Simulation summary

Within HSE06 hybrid DFT, Mg2CdO3 [P-3m1] (remark: or more) is found to have a smallest HSE06 direct gap between the first and second conduction bands near the band edge of 3 eV.

Ag2CdSiO4 [I-4] was studied in HSE06 hybrid DFT (remark: or more), where its smallest HSE06 direct gap between the first and second conduction bands near the band edge equals 3 eV and its smallest vertical energy difference, up to 5 eV, between the electron band and the next band near the conduction band edge in HSE06 equals 5.00 eV.

Rh2O3(II)-type In2O3 was studied in HSE06 hybrid DFT (remark: or more), where its smallest HSE06 direct gap between the first and second conduction bands near the band edge equals 3 eV.

Within HSE06 hybrid DFT, Ag2MgGeO4 [I-4] (remark: or more) is found to have a smallest HSE06 direct gap between the first and second conduction bands near the band edge of 3 eV.

CaHfN2 [R-3m] was studied in HSE06 hybrid DFT (remark: or more), where its smallest HSE06 direct gap between the first and second conduction bands near the band edge equals 3 eV.

Within HSE06 hybrid DFT, BiInO4 [Cmmm] (remark: or more) is found to have a smallest HSE06 direct gap between the first and second conduction bands near the band edge of 3 eV and a smallest vertical energy difference, up to 5 eV, between the electron band and the next band near the conduction band edge in HSE06 of 5.00 eV.

MgZn3O4 [Cm] was studied in HSE06 hybrid DFT (remark: or more), where its smallest HSE06 direct gap between the first and second conduction bands near the band edge equals 3 eV.

Within HSE06 hybrid DFT, Sr2Sb2O7 weberite (remark: or more) is found to have a smallest HSE06 direct gap between the first and second conduction bands near the band edge of 3 eV.